DFT results

We ran GGA-PBEsol on Mo2ZrTiN4 in Pmm2 (on the lattice of Cr2ZrTiN4) and found that its mean distance to the nearest neighbour is 2.094 Å and its mean distance from the Mo site to its 6 nearest neighbours is 2.126 Å. When trigonal Al$_6$V$_3$Hf$_3$C$_{10}$ in P$\bar{3}$m1 (-2.25% biaxial strain parallel to (0001), zero out-of-plane strain) is calculated with GGA-PBEsol, the mean distance to the nearest neighbour is 2.028 Å, the shortest distance from Hf to its first shell of neighbours is 2.227 Å and the longest distance from Hf to its first shell of neighbours is 2.369 Å. When a sheet of BiCl3 (-0.8% uniaxial strain in its plane, at right angles to a shortest lattice vector) is calculated with GGA-PBE, the mean distance to the nearest neighbour is 2.750 Å, the height between the outermost atoms is 3.140 Å, the shortest distance from Cl to its first shell of neighbours is 2.749 Å, the longest distance from Cl to its first shell of neighbours is 2.752 Å and the transverse strain in the plane is 0.479 %. When trigonal Ga$_3$PAs$_2$ in P3m1 (at the lattice parameters of Al$_3$PAs$_2$) is calculated with LDA, the mean distance to the nearest neighbour is 2.400 Å and the mean distance from the Ga site to its 4 nearest neighbours is 2.415 Å. We ran r2SCAN+D3(BJ) on rhombohedral NbSTe in R3m (at the lattice parameters of ReSTe) and found that its mean distance to the nearest neighbour is 2.548 Å and its mean distance from the Nb site to its 3 nearest neighbours is 2.424 Å. When a sheet of MgGeSe3 is calculated with GGA-PBEsol, the mean distance to the nearest neighbour is 2.586 Å, the height between the outermost atoms is 6.471 Å, the lattice constant a is 3.664 Å and the mean distance from the Mg site to its 6 nearest neighbours is 2.727 Å. We ran GGA-PBEsol on rhombohedral MnSe in R$\bar{3}$m (at the lattice parameters of MnS) and found that its mean distance to the nearest neighbour is 2.517 Å and its mean distance from the Se site to its 6 nearest neighbours is 2.517 Å. When monoclinic Sb$_4$STe$_5$ in Pm (under uniaxial strain of +3% in the [001] direction, other dimensions fixed) is calculated with PBE+D3(BJ), the mean distance to the nearest neighbour is 2.914 Å, the shortest distance from Te to its first shell of neighbours is 2.971 Å and the longest distance from Te to its first shell of neighbours is 3.230 Å.